The O-Hf pair (O_N–Hf_Al) in 2H-aluminum nitride (energetically preferred configuration in each charge state) was studied in HSE (remark: not checked against measurements), where its change in formation energy at a hydrostatic volume change of -1.5% (charge +1, Fermi level at the valence band top) equals 170 meV, its change in formation energy at a hydrostatic volume change of +1.5% (charge +1, Fermi level at the valence band top) equals -166 meV, its change in formation energy at -2% biaxial strain in the (001) plane (charge +1, Fermi level at the valence band top) equals 199 meV, its change in formation energy at +2% biaxial strain in the (001) plane (charge +1, Fermi level at the valence band top) equals -242 meV, its change in formation energy at -1% strain under uniaxial stress along [100] in the most favourable orientation (charge +1, Fermi level at the valence band top) equals 14 meV and its change in formation energy at +1% strain under uniaxial stress along [100] in the most favourable orientation (charge +1, Fermi level at the valence band top) equals -54 meV.
Within LAK on r²SCAN geometries, a Ga atom (bonded to 4 O; 3.77 Å from the defect) at an O vacancy (charge +2; the missing O was bonded to 3 In and 1 Zn; nearest metals In at 2.2 Å, In at 2.4 Å, Zn at 2.5 Å, In at 2.5 Å and Zn at 3.1 Å) in amorphous InGaZnO4 (remark: such values missed their lab check; a learned potential made the glass) is found to have a quadrupole coupling C_Q of ⁷¹Ga of -17.4 MHz.
Within rev-vdW-DF2, Ti(CH3C(CH2)CH3)Cl3* → TiCl3* + CH3C(CH2)CH3* on the Al-terminated Al3Ti(110) surface (remark: this method puts whole depositions too far uphill) is found to have a reaction energy (each species adsorbed separately) of 0.19 eV.
The Si-Sb pair (Si_i–Sb_Si) in diamond cubic silicon (charge 0, spin 1/2, about Cs symmetry, nucleus: Si with 4 Si at 2.35 to 2.41 Å, 3.21 Å from the atom with the most spin, mean of 2 alike) was studied in HSE (remark: the isotropic part lacks core polarization), where its isotropic ²⁹Si hyperfine coupling a equals -73.3 MHz and its axial ²⁹Si hyperfine coupling b (A∥ = a + 2b) equals -1.81 MHz.
Cd on Al's site in α-Al2O3 (space group R-3c) (charge -1, atom: Al with 6 O at 1.90 to 1.93 Å, 2.9 Å from the defect) was studied in r²SCAN, where its Bader charge of Al (ground state) equals 2.51 e and its change in the Bader charge of Al (from the perfect crystal) equals 0.00 e.
Within ωB97M-V/SMD//B3LYP-D4, the HF-promoted aqueous-phase hydrolysis of the Si-O linkage in the Si(OH)F2-OSiH3 cluster representing SiO2 (3 additional explicit water molecules, 1 M etchant, associative mechanism) (remark: this method missed its lab check; the change with temperature is unreliable) is found to have a Gibbs energy barrier at 80 °C (largest rise from the reactants or any minimum reached first) of 63.4 kJ/mol and a log10 of the Eyring rate per bond in s⁻¹ (80 °C, 1 mol/L of etchant) of 3.5.
t-phase HfO2 (space group P42/nmc) with 37.5 cation% Ce (zero external stress, random alloy modelled by one Hf20Ce12O64 SQS) was studied in r²SCAN (remark: not checked against measurements; the tetragonal cell is distorted, and is tetragonal only on average), where its calculated band gap (counting any defect levels) equals 2.22 eV.
Within r²SCAN+rVV10, ZrCl4 adsorbed on the clean Pt(111) surface (non-dissociative adsorption, θ = 0.94 nm⁻²) (remark: this method missed its lab check) is found to have an adsorption energy (negative if bound) of -2.10 eV.
A C atom (bonded to 1 H at 1.09 Å and 3 Si at 2.00 to 2.02 Å; 3.0 Å from the defect's centre; 0.5 Å into the amorphous SiO2 from the interface at the Si face (0001) of 4H-SiC) at an O vacancy (charge 0; 2.0 Å into the amorphous SiO2 from the interface at the Si face (0001) of 4H-SiC) in a stack of nitrogen-containing SiO2 on the ±(0001) surfaces of 4H-SiC was studied in r²SCAN ΔSCF on HSE06 geometries (remark: atoms' shifts narrowly missed their lab check; one small model of the interface; includes this model's interface dipole), where its core-level C 1s binding-energy shift (relative to the mean line inside the 4H-SiC without the defect) equals 0.61 eV.
gaseous SnH2F2 (name: difluorodihydridotin) was studied in binary-encounter-Bethe (BEB) theory on Hartree-Fock orbitals with an ωB97M-V threshold (remark: not checked against measurements), where its electron energy at the peak of the ionization cross section equals 93 eV.
Within harmonic transition-state theory on optB88-vdW//rev-vdW-DF2, the decomposition of adsorbed CO2 to adsorbed CO and adsorbed O on the silicon-terminated (10-11) face of hexagonal MoSi2 (remark: the same calculation in rev-vdW-DF2 missed its lab check on barriers) is found to have a log10 of the forward rate constant in s⁻¹ (200 °C) of 11.6, a log10 of the forward rate constant in s⁻¹ (300 °C) of 12.1, a log10 of the forward rate constant in s⁻¹ (400 °C) of 12.4, a log10 of the backward rate constant in s⁻¹ (300 °C, per site at unit coverages) of 1.2 and a log10 of the reaction probability per collision from the gas (300 °C) of -0.2.
Within HSE06 on r²SCAN geometries, interstitial H (charge 0; as H on metal; nearest metals Zn at 1.7 Å, Ga at 3.0 Å, Zn at 3.4 Å, In at 3.4 Å and In at 3.5 Å) in amorphous In-Ga-Zn-O (In:Ga:Zn = 2:1:2) (remark: not checked against measurements; a learned potential made the glass; the structure isn't a minimum in HSE06; this form is never the stable one in HSE06) is found to have a standard deviation of the whole ESR pattern from In, Ga and H hyperfine splittings of 19.2 mT, a standard deviation of the whole ESR pattern from In, Ga and H hyperfine splittings (without the nucleus that adds most) of 4.6 mT and a participation ratio of the spin (as a share of a cell of about 160 atoms) of 0.029.